Simulation summary

With MACE-MPA-0 (machine-learned potential), we obtain for rhombohedral double perovskite Ba2BiSbO6 (remark: doubtful: the cell is unstable against strain in DFT) a second-order elastic constant C44 of 49.10 GPa.
Calculations on Hf2NbO6 (P-3m1) with MACE-MPA-0 (machine-learned potential) yield a second-order elastic constant C44 of 166.7 GPa, a polycrystalline Poisson's ratio ν (Hill average) of 0.334, a polycrystalline longitudinal sound velocity of 6.603 km/s, a vt (polycrystal) of 3.293 km/s and a Debye temperature from elastic constants of 497.7 K.
Calculations on Ba2SrTi3O9 (P3m1) with rigid-ion Morse (force field) (remark: doubtful) yield a second-order elastic constant C44 of 76.97 GPa, a polycrystalline Poisson's ratio ν (Hill average) of 0.270, a polycrystalline longitudinal sound velocity of 7.044 km/s, a vt (polycrystal) of 3.956 km/s and a Debye temperature from elastic constants of 563.6 K.
With PET-OMat-S (machine-learned potential), we obtain for DyFePd4 (P-6m2) a second-order elastic constant C44 of 35.31 GPa, a polycrystalline Poisson's ratio ν (Hill average) of 0.354, a polycrystalline longitudinal sound velocity of 4.283 km/s, a vt (polycrystal) of 2.038 km/s and a Debye temperature from elastic constants of 262.0 K.